At the r²SCAN level, Au2ZrGa (space group Fm-3m) shows a mean atomic volume of 18.1 Å³ per atom. According to GGA-PBEsol, a (11-22)-oriented surface of AlB2-type ThNi2 (spin polarization neglected) has a work function Φ of 3.42 eV. At the r²SCAN+rVV10 level, MgHgTe2 (space group I-42d) shows a modulus of rigidity (G) of 13 GPa and a Young's modulus (Y) of 35 GPa. At the r²SCAN+rVV10 level, MgAl2Se4 (space group I-4) shows a volumetric mass density of 3.72 g/cm^3, a decomposition energy (negative if stable) of -20 meV atom⁻¹ and an atomisation energy per atom of 4.02 eV per atom. According to r²SCAN+rVV10, Cd5SeS4 (space group R3m) has a volumetric mass density of 4.98 g/cm^3, a decomposition energy (negative if stable) of 7 meV atom⁻¹ and an atomisation energy per atom of 2.93 eV per atom. According to r²SCAN, MnCu48Sn15 (space group Fmm2) has a volumetric mass density of 9.09 g/cm^3, a decomposition energy (negative if stable) of 32 meV atom⁻¹, an atomisation energy per atom of 3.71 eV per atom and an electronic density of states at the Fermi level N(E_F) of 0.27 per eV per atom. At the G0W0@r²SCAN level, Te4O9 (space group R-3) shows a calculated QP gap at the G0W0 level of 4.20 eV. According to r²SCAN+rVV10, Cu19Sn16 (space group P1) has an equilibrium crystal shape (ECS) elongation of 1.05, an equilibrium crystal shape (ECS) flatness of 1.02, a largest {hkl} Wulff area fraction of 10 %, a weighted surface energy γ̄ (Wulff shape) of 1.08 J m-2, an energy of formation of a 5 nm nanocrystal of 0.142 eV per atom and a sphericity (Wulff construction) of 0.96.